Computed values

Task: estimate the DFT (r2SCAN) result for a neutral Rh-site vacancy (V_Rh) in Rb2LiRhH6 in P-3m1 (60 atoms per supercell).
Answer: average outward displacement of the defect's nearest neighbors 0.106 angstrom and maximum atomic displacement in the host lattice 0.202 angstrom

Q: What does HSEsol give for the (0001) surface plane of MgNi2Cu3 in R-3m (6.3 Å thick film) (remark: doubtful: it includes the strain energy of another functional's geometry)?
A: The surface energy γ is 1.28 J m⁻².

Task: estimate the SG4 result for a neutral Au-on-P antisite defect (Au_P) in Ba6PtAu2P in R3 (40 atoms per supercell).
Answer: mean density of states in a window of roughly ±0.4 eV centred on EF 0.725 states/eV per atom

Task: estimate the r2SCAN+SOC result for an Al substitutional on Ga (Al_Ga) (next to 4 As) in In2GaAs2Sb in Pmm2 (1-in-4 replacement) (remark: doubtful: it includes the strain energy of another functional's geometry).
Answer: substitutional energy -0.37 eV

Q: What does SOGGA11 give for Y2Pd6Si in R-3m?
A: The mean density of states in a window of roughly ±0.4 eV centred on EF is 0.359 states/eV per atom.

Task: estimate the DFT (LDA) result for a sheet of PtS2 in Pbca (2-layer).
Answer: valence band maximum below the vacuum level 5.68 eV

Q: What does optB88-vdW give for a neutral N-site vacancy (V_N) in Hf3C2N in P-3m1 (54 atoms per supercell)?
A: The mean density of states in a window of roughly ±0.4 eV centred on EF is 0.167 states/eV per atom.

Q: What does DFT (PBEsol) give for Sr substituting for Ba (site 2 of 2) in BaGaGe in P63/mmc (1 in 12)?
A: The mean density of states in a window of roughly ±0.4 eV centred on EF is 0.455 states/eV per atom.

Q: What does DFT (PBEsol) give for HfZr4Zn5 in P4/mmm?
A: The mean density of states in a window of roughly ±0.4 eV centred on EF is 0.493 states/eV per atom.

Task: estimate the DFT (LDA) result for InAlSe3 in R3m.
Answer: single-crystal elastic constant C13 17.74 GPa, single-crystal elastic constant C33 43.17 GPa, single-crystal elastic constant C44 9.39 GPa and Hill-averaged Poisson ratio 0.293

Task: estimate the hybrid DFT (HSE06) result for a Na substitutional on Ca (Na_Ca) in CaHf3N4 in P63/mmc (1-in-6 replacement).
Answer: substitutional energy 1.00 eV

Task: estimate the SCAN+rVV10 result for the (100) surface plane of CrB-type VB (7.5 Å thick film).
Answer: work function φ 4.26 eV